Simulation summary

## Ta3FeAl2C [Fd-3m]
DFT (PBE) results
a-axis length: 11.59 angstrom

## Cu6PtCo [P-6m2, No. 187], +0.75% isotropic strain within the (0001) plane
DFT (PBE) results
a-axis length: 5.252 angstrom
lattice parameter c: 4.213 angstrom
calculated density: 10.48 g/cm^3
average nearest-neighbor distance: 2.583 angstrom
shortest Pt–neighbor distance in the first coordination shell: 2.616 angstrom
maximum first-shell bond length around platinum: 2.626 angstrom

## V2Bi2PbO9 [Cmc21, No. 36]
PBE+U results
a-axis length: 23.82 angstrom
unit-cell parameter b: 5.598 angstrom
lattice parameter c: 5.725 angstrom

## GaBNP [P-6m2, No. 187]
rev-vdW-DF2 results
a-axis length: 3.594 angstrom
lattice parameter c: 5.418 angstrom
calculated density: 3.438 g/cm^3
average nearest-neighbor distance: 2.075 angstrom

## PdN6H12O4 [C2/m, No. 12], +2.4% isotropic strain within the (001) plane
r2SCAN+rVV10 results
a-axis length: 10.55 angstrom
unit-cell parameter b: 7.155 angstrom
lattice parameter c: 5.865 angstrom
calculated density: 2.189 g/cm^3
average nearest-neighbor distance: 1.120 angstrom
shortest H–neighbor distance in the first coordination shell: 1.017 angstrom

## YGa3O6 [R3], -3% biaxial strain in the (0001) plane
DFT (PBE) results
a-axis length: 5.091 angstrom
lattice parameter c: 14.28 angstrom
calculated density: 6.124 g/cm^3
average nearest-neighbor distance: 1.957 angstrom
shortest Y–neighbor distance in the first coordination shell: 2.154 angstrom
maximum first-shell bond length around yttrium: 2.372 angstrom

## La3Ga2Al2Cl [Cm], +1.6% uniaxial strain along [010]
DFT (PBEsol) results
a-axis length: 11.29 angstrom
unit-cell parameter b: 11.73 angstrom
lattice parameter c: 8.042 angstrom
calculated density: 5.641 g/cm^3
average nearest-neighbor distance: 2.780 angstrom
shortest Cl–neighbor distance in the first coordination shell: 2.822 angstrom

## PdCo3Te4 [P2/m, No. 10]
DFT (PBE) results
remark: doubtful
a-axis length: 5.418 angstrom
unit-cell parameter b: 3.970 angstrom
lattice parameter c: 6.978 angstrom
calculated density: 8.782 g/cm^3
average nearest-neighbor distance: 2.617 angstrom
angle β between the conventional lattice vectors a and c: 91.39 °

## InS [P-6m2], +3% biaxial strain in the (0001) plane
PBE+D3(BJ) results
a-axis length: 3.987 angstrom
lattice parameter c: 15.61 angstrom
calculated density: 4.540 g/cm^3
average nearest-neighbor distance: 2.556 angstrom
shortest In–neighbor distance in the first coordination shell: 2.556 angstrom
maximum first-shell bond length around indium: 2.793 angstrom
experimental value: unstrained InS (orthorhombic, Pnnm): density 5.2 g/cm³ (298 K)

## Cu2Sc3GaO8 [R-3m]
DFT (PBE) results
a-axis length: 6.228 angstrom
lattice parameter c: 14.77 angstrom
calculated density: 4.615 g/cm^3
average nearest-neighbor distance: 2.041 angstrom
shortest Cu–neighbor distance in the first coordination shell: 1.980 angstrom
maximum first-shell bond length around copper: 2.055 angstrom

## Cr2Ti2Bi2O11 [C2/m, No. 12]
PBE+U results
a-axis length: 14.60 angstrom
unit-cell parameter b: 3.825 angstrom
lattice parameter c: 10.15 angstrom
angle β between the conventional lattice vectors a and c: 132.7 °

## BiLa2Sb3 [Aem2, No. 39], -2% isotropic strain within the (001) plane
DFT (PBEsol) results
a-axis length: 17.62 angstrom
unit-cell parameter b: 6.255 angstrom
lattice parameter c: 6.336 angstrom
calculated density: 8.106 g/cm^3
average nearest-neighbor distance: 3.092 angstrom
shortest La–neighbor distance in the first coordination shell: 3.207 angstrom